Computed values

r2SCAN predicts that a (100)-oriented PdAl3 surface in P21/m, #11 has an E_vac − EF of 4.16 eV.
r2SCAN+rVV10 predicts that a (130)-oriented V3SiC surface in Cmcm, #63 has an E_vac − EF of 4.68 eV.
r2SCAN gives the (100) surface of VIr2Al8 in Immm an E_vac − EF of 4.63 eV.
r2SCAN gives a (11-1)-oriented Mn2Al2As surface in C2/m, #12 an E_vac − EF of 4.36 eV.
PBEsol gives a (100)-oriented gamma TiAl surface an E_vac − EF of 4.37 eV.
r2SCAN predicts that the (201) surface of WPt in P4/mmm has an E_vac − EF of 5.02 eV.
r2SCAN gives a (001)-oriented ThTaC2 surface in Pnma, #62 an E_vac − EF of 3.88 eV.
r2SCAN predicts that the (001) surface of Zr3Se in P42/n has an E_vac − EF of 3.49 eV.